Computed values

transition-state theory on optB88-vdW//r²SCAN+rVV10 (no better than guessing on published processes) predicts that the initial uptake of bis(ethylcyclopentadienyl)ruthenium after the inhibitor butanal (100 Pa; a layer with a one-molecule gap in each cell wherever it stays) on bare Ru(0001) vs. a-TiO2 (4.1 OH/nm²) (precursor gas at 10 Pa) (remark: r2SCAN+rVV10 missed its lab check on sticking probabilities; first steps on ideal surfaces, not a film's selectivity; one patch of a glass that a learned potential made; the limits are for a further step that takes 1 s or no time; this approach missed its lab check on selectivity; uptake on Ru(0001) may be too high; uptake on TiO2 is rough) has a lower bound on the uptake rate on Ru(0001) relative to that on TiO2 at 150 °C, as log10 of 0.0 and an orders of magnitude by which uptake on Ru(0001) is faster than on TiO2 at 150 °C, upper limit of 11.5.